Calculated properties

formula, symmetry, functional, remark, enthalpy of mixing ΔH_mix from the P42/mmc end members YCuC and LuCuC [meV atom⁻¹]
orthorhombic YLuCu2C2 (yttrium lutetium copper carbide), #69, optPBE-vdW, doubtful: it includes the strain energy of another functional's geometry, 1.966
tetragonal Y3LuCu4C4 (yttrium lutetium copper carbide), #121, optPBE-vdW, doubtful: it includes the strain energy of another functional's geometry, 0.775